Crystal & System & Theory & Remark & Result \\
\hline
pristine tantalum (110) substrate & surface Ta atom (bonded to H and 10 Ta; level with the adsorbate-free surface's top heavy atom; one of 2 alike) beside reacted AlMe2(OiPr) (split into C5H12AlO (on Ta) and H (on Ta)), areal coverage of 0.81 per square nanometer & RPBE ΔSCF on r²SCAN+rVV10 geometries & its lab check passed, but had no case like this; other products may be lower & Ta 4f7/2 binding energy (referenced to the Fermi level, calibrated to one measured line) 21.86 eV; Ta 4f7/2 core-level shift with respect to the substrate line 0.29 eV \\
bare θ-TaN(0001), ending in Ta & surface Ta atom (bonded to 3 N, and to Cl of the adsorbate; level with the adsorbate-free surface's top heavy atom; one of 5 alike) beside reacted HfCl4 (split into Cl2Hf (on Ta) and 2 × Cl (on Ta)), areal coverage of 1.12 per square nanometer & PBEsol ΔSCF on r²SCAN+rVV10 geometries & its lab check passed, but had no case like this; the surface is metastable, as it has a lower form; its calibration, in a metal, may not carry over; other products may be lower & Ta 4f7/2 binding energy (referenced to the Fermi level, calibrated to one measured line) 22.71 eV \\